vdW-DF run on trigonal NbZrN2 (P3m1), strained +2.25% in shear between [0001] and [1-100] finished: density of states within about 0.2 eV of the Fermi level = 0.738 states/eV per atom, mean Fermi velocity = 2.772 10⁵ m/s, energy relative to the unstrained cell = 0.874 meV/atom, shear stress = 0.868 GPa